DFT results

Pb5CdTe6 in C2/m, +2% uniaxial strain along [100] by GGA-PBEsol -> largest Cd–ligand distance in the first coordination shell 3.100 Å, average strain perpendicular to the loading direction -0.676 %
orthorhombic CdYCsSe₃ in Cmcm by GGA-PBEsol -> largest Cd–ligand distance in the first coordination shell 2.660 Å
CdSnO3 in C2/m, -2% biaxial strain in the (010) plane by GGA-PBE -> largest Cd–ligand distance in the first coordination shell 2.221 Å, out-of-plane strain normal to (010) 1.349 %
monoclinic Zn₃CdO₄ in Cm, -2% equibiaxial strain in (100) by GGA-PBEsol -> largest Cd–ligand distance in the first coordination shell 2.170 Å, out-of-plane strain normal to (100) 2.141 %
orthorhombic ZnCd₃Te₂Se₂ in Cmm2, uniaxially strained by -0.75% along [010] by LDA -> largest Cd–ligand distance in the first coordination shell 2.755 Å, average strain perpendicular to the loading direction 0.266 %
PbCdTe2 in C2/m, -0.5% biaxial strain in the (001) plane by GGA-PBE -> largest Cd–ligand distance in the first coordination shell 3.152 Å, out-of-plane strain normal to (001) 0.462 %
orthorhombic HgCdPBr in Pmm2, P = 4 GPa by GGA-PBEsol -> largest Cd–ligand distance in the first coordination shell 2.710 Å, volume change -8.884 %